DFT results

Q: What does ωB97X-D3(BJ) give for the vapor-phase conversion of MoBr₄ to Mo(CH₃N(CH₃)NH)Br₃ by protonolysis with (CH₃)₂NNH₂ (byproduct HBr)?
A: The Mo-N distance (new bond in the first product) is 1.91 Å, the Mo-N Mayer bond order (new bond in the first product) is 1.42, the Hirshfeld charge on the Mo in the first product is 0.52 e, the H-Br distance (new bond in the second product) is 1.42 Å and the H-Br Mayer bond order (new bond in the second product) is 0.99.

Task: estimate the rev-vdW-DF2 result for IrCp(CO)2 adsorbed on Ir(211) precovered with 1.6 (Cp) per nm² (1.82 nm² cell).
Answer: shortest bond from adsorbate Ir to surface Ir 2.73 Å, shortest bond from adsorbate C to surface Ir 1.99 Å, longest C-C bond length within the adsorbate 1.50 Å, longest Ir-C bond length within the adsorbate 2.19 Å and longest C-O bond length within the adsorbate 1.19 Å